DFT results

Calculations on a Pt substitutional on Au in purple plague (AuAl2) (Fm-3m) with r2SCAN yield a q_Bader(Pt) of -4.50 e, an atomic magnetic moment of platinum of 0 μB, a defect relaxation volume of -2.4 Å^3 and a closest Pt-Al contact of 2.55 Å.
With r2SCAN, we obtain for Pt on Ge's site in diamond-cubic Ge (Fd-3m) (at the measured lattice, charge 0, atom: Pt with 4 Ge at 2.38 to 2.39 Å, part of the defect) (remark: the ground state's spin is unsure) a ground-state Bader charge of Pt of -0.80 e.